When the (001) Co2 In1 Y1 surface (Pmma) (In termination above Y) is calculated with r2SCAN meta-GGA, the scalar surface stress ½ Tr f (positive if tensile) is 0.7 N/m. We ran HSE06 hybrid DFT on the (001) Ag1 B4 F1 O6 surface (C2) (O termination above BO, from the bulk band edges) and found that its electron affinity (EA) is 1.9 eV. We ran r²SCAN with HSE06 band edges on magnesium on the scandium site in O6 Sc1 Y3 (R-3) (on the 3a site, fractional coordinates 0, 0, 0) and found that its trap level E_t − E_v (0/−) is 1.05 eV and its trap depth E_c − E_t (0/−) is 5.16 eV. We ran r²SCAN with HSE06 band edges on aluminum on the scandium site in ordered Sc0.25Al0.75N (Cm) (remark: further charges may be stable; Its formation energy is below zero at every Fermi level, so either the crystal takes up this defect in bulk, or a competing phase that would limit it isn't listed) and found that its photoluminescence linewidth at room temperature for recombination of a conduction-band electron with the defect in charge state +1 is 0.57 eV. We ran r2SCAN meta-GGA on the (0001) B2 La1 Ru3 surface (P6/mmm) (LaB2 termination above 3 Ru and, on the other side, 3 Ru termination above LaB2) and found that its mean specific surface energy is 2.19 J/m^2 and its average isotropic surface stress (positive = tensile) is -1.1 N/m. When the (01-12) Ca1 Mn1 O6 Sr3 surface (R-3c) (half a plane of SrCa termination above O) is calculated with r²SCAN+U, the surface LUMO depth below the bulk conduction band minimum is 1.00 eV and the scalar surface stress ½ Tr f (positive if tensile) is 0.7 N/m. When the (210) surface of rock-salt MnN (Fm-3m) (ending in half a plane of MnN over MnN) is calculated with r2SCAN meta-GGA, the vertical relaxation of surface manganese (negative towards the centre of the slab) is -0.07 angstrom and the vertical relaxation of surface nitrogen (negative towards the centre of the slab) is -0.15 angstrom. When Cl8 Ga2 Sn3 (C2/m) is calculated with r²SCAN+rVV10, the NN Sn–Cl separation is 2.62 angstrom and the NN Ga–Cl separation is 2.64 angstrom.